{"formula": "orthorhombic TaW3Mo4", "sg": "Pmmm", "case": "neutral missing Mo atom (next to 8 W), 32-atom cell, from the pure elements", "xc": "HSE", "remark": "doubtful: it includes the strain energy of another functional's geometry", "E_f [eV]": 4.29}
{"formula": "orthorhombic Co3Si", "sg": "Pmmn", "case": "(100) face, 5.9 Å film", "xc": "GGA-PBEsol", "electronic DOS in a window of about ±0.2 eV centered on the Fermi energy [states/eV per atom]": 1.117, "near-EF spin polarization [%]": -55.72, "highest spin moment of any atom [Bohr magnetons]": 1.366}
{"formula": "monoclinic NaLiZnO2", "sg": "C2/m", "xc": "GGA-PBEsol", "compression modulus [GPa]": 71}
{"formula": "rhombohedral KLuO2", "sg": "R-3m", "xc": "HSE", "calculated bandgap [eV]": 5.38}
{"formula": "LiMgPtSb", "sg": "F-43m", "case": "(110) surface, 6.9 Å film", "xc": "HSE", "vacuum work function [eV]": 2.37}
{"formula": "orthorhombic BaYNO", "sg": "Pca2_1", "xc": "r²SCAN", "me* [m₀]": 0.41}
{"formula": "tetragonal La2Pd2Pb", "sg": "P4/mbm", "case": "Pt substituting for Pd, 1 in 12", "xc": "HSE", "electronic DOS in a window of about ±0.4 eV centered on the Fermi energy [states/eV per atom]": 0.466}
{"formula": "K2Mg2Si2O7", "sg": "P-31m", "case": "neutral Si vacancy, 39-atom cell, from the pure elements", "xc": "r²SCAN", "E_f [eV]": 14.59}
{"formula": "hexagonal Laves phase LuRe2", "case": "(10-10) face, 9.2 Å film", "xc": "r²SCAN", "vacuum work function [eV]": 3.40}
{"formula": "hexagonal YPd2Sn", "sg": "P6_3/mmc", "case": "(10-10) face, 11.8 Å film", "xc": "mBEEF", "electronic DOS in a window of about ±0.2 eV centered on the Fermi energy [states/eV per atom]": 0.469}
{"formula": "LaAuGe", "case": "film, in (11-20) orientation,, about 9 Å thick (on the ordered crystal's own axes), with Cu for the outermost Au", "xc": "HSE", "calculated bandgap [eV]": 0.00}
{"formula": "orthorhombic Ba2Au4Sn3Sb", "sg": "C222", "case": "K substituting for Ba, 1 in 6", "xc": "GGA-PBEsol", "a-axis lattice constant [Å]": 6.820, "lattice parameter b [Å]": 6.817, "unit-cell edge length c [Å]": 11.05, "average distance from the dopant site to its 16 nearest neighbors [Å]": 3.670, "volume change per atom [%]": -0.106}
{"formula": "YInSe2", "sg": "R3m", "case": "(11-20) surface, 8.1 Å film", "xc": "HSE", "calculated bandgap [eV]": 2.12}
{"formula": "rock salt indium(III) phosphide", "case": "Ti substituting for In, 1 in 16", "xc": "HSE", "substitutional energy [eV]": -1.75}
{"formula": "triclinic Hf3Zr4CN6", "sg": "P1", "case": "neutral missing Zr atom (site 2 of 4), 28-atom cell", "xc": "HSE", "electronic DOS in a window of about ±0.4 eV centered on the Fermi energy [states/eV per atom]": 0.215}
{"formula": "rhombohedral Ca4Pt3", "sg": "R-3m", "case": "(10-11) face, 4.1 Å film", "xc": "GGA-PBEsol", "vacuum work function [eV]": 2.24}
{"formula": "trigonal CdZn3S2Te2", "sg": "P3m1", "case": "(11-20) face, 6.2 Å film", "xc": "r²SCAN", "electron affinity χ [eV]": 3.51}
{"formula": "tetragonal Rb2PdAgF6", "sg": "I4/mmm", "case": "neutral missing Rb atom, 30-atom cell, from the pure elements", "xc": "MACE-MPA-0 (machine-learned potential)", "E_f [eV]": 4.17}
{"formula": "Sr3Mg2Au3Sn", "sg": "Amm2", "xc": "r2SCAN+D3(BJ)+SOC", "remark": "doubtful: it includes the strain energy of another functional's geometry", "ΔHf [eV per atom]": -0.68}
{"formula": "tetragonal Al3P2Sb", "sg": "P-4m2", "case": "As substituting for P (site 1 of 2), 1 in 16", "xc": "LDA", "calculated maximum gap around the Fermi energy [eV]": 0.598, "calculated energy gap between occupied and unoccupied states [eV]": 0.598}
{"formula": "Hf3ZrSe7Te", "sg": "P3m1", "case": "Br substituting for Se (site 5 of 7), 1 in 21", "xc": "r2SCAN+D3(BJ)", "electronic DOS in a window of about ±0.4 eV centered on the Fermi energy [states/eV per atom]": 0.245}
{"formula": "CoSeBr", "sg": "C2/m", "case": "sheet, 4 layers", "xc": "mBEEF", "ionization potential (IP) [eV]": 6.13}
{"formula": "hexagonal Ti4SnN2O", "sg": "P-6m2", "case": "neutral missing Ti atom (3-fold site), 32-atom cell", "xc": "r²SCAN", "electronic DOS in a window of about ±0.4 eV centered on the Fermi energy [states/eV per atom]": 0.484}
{"formula": "tetragonal Hf2Pd9Sn", "sg": "P4/mmm", "case": "Zr substituting for Hf, 1 in 4", "xc": "r²SCAN", "substitutional energy [eV]": 0.16}